According to r2SCAN, HfMoGe (space group Pnma) has a ΔEf of -0.59 eV per atom.
At the r2SCAN level, pyrochlore Ca2Ru2O7 shows a noncollinear stabilization energy relative to the most stable collinear configuration of 0.0 meV per magnetic atom, a noncollinear stabilization energy with the crystal structure held fixed of 0.0 meV per magnetic atom, an E(lowest coplanar or collinear) − E(noncoplanar) of 0.0 meV per magnetic atom, an energy gain of the lowest magnetic state found (collinear or noncollinear) over the trial's own order of 0.0 meV per magnetic atom, a net magnetisation per magnetic atom with non-collinear spins allowed of 0.00 μ_B and a μ₀M (noncollinearity allowed) of 0.00 T.
According to r2SCAN, DyScSb (space group P4/nmm) (remark: 4f moments left out; the magnetic order is undecided) has a total magnetic moment per atom of 0.11 μB/atom.
At the r2SCAN+rVV10 level, the (110) surface of Ca3CuON2 (space group P4/mmm) shows a surface energy of 0.89 J/m^2.
At the r2SCAN, static, by perturbation theory level, Nd(HCO2)(SO4)·H2O (space group P41) shows a largest static nonlinear optical coefficient d for parallel polarisations of 1.07 pm/V and a static powder d_eff of 0.705 pm/V.
According to r2SCAN, Au5CdAl2 (103) (space group Immm) has an E_vac − EF of 4.43 eV.
At the HSE06, on the structure from r2SCAN+U level, zinc-blende cobaltous oxide shows a HSE06 electronic dielectric constant of 4.45. In the lab, CoO (Fm-3m) shows an electronic permittivity of 5.3 (295 K).
At the r2SCAN+U level, Mg3Fe4V6O24 (space group P-1) shows a largest atomic magnetic moment of 3.96 μ_B, a magnetization of 0.00 T and an energy of the lowest non-ferromagnetic order relative to the ferromagnetic state of -12 meV per magnetic atom.
At the MPB, on r2SCAN with the gap of HSE06 level, HP-bismuth sesquioxide (space group P31c) shows a lower wavelength bound of a waveguide's anomalous-dispersion regime of 723 nm.
At the a photodiode's simulation (drift-diffusion, with HSE06's gap and AMSET on r2SCAN's bands) level, Cu2ZnSiTe4 (space group I-4) (wavelength: 630, thickness: 500, diameter: 5, bias: 0, gap: HSE06, bands: semilocal) shows a photodiode cut-off frequency of 44.34 GHz, a QE at 630 nm of 100 %, a product of 3 dB bandwidth and QE of 44.33 GHz and a saturation photocurrent per unit area of 3659.5 A/cm².
At the r2SCAN level, CdAl4Sb4S (space group I-4) shows a density ρ of 4.36 g/cm3, an energy above the convex hull of competing phases of 75 meV atom⁻¹ and a cohesive energy (E_coh) of 3.19 eV per atom.
According to r2SCAN+rVV10, NaMnCl4 (11-3) (space group C2/c) has a surface energy of 0.24 J/m^2.